DFT results

HSE run on orthorhombic germanium selenide, Cl(Se) center finished: distance from the Cl atom to its nearest neighbour, Ge (charge +1) = 2.49 Å, displacement of the Cl atom from the lattice site (charge +1) = 0.23 Å, distance from the Cl atom to its nearest neighbour, Ge (charge -1) = 2.37 Å, displacement of the Cl atom from the lattice site (charge -1) = 0.20 Å
HSE run on Ge4Se3S in P-1, Cl on S's site, an ordered alloy finished: distance from the Cl atom to its nearest neighbour, Ge (charge +1) = 2.51 Å, displacement of the Cl atom from the lattice site (charge +1) = 0.16 Å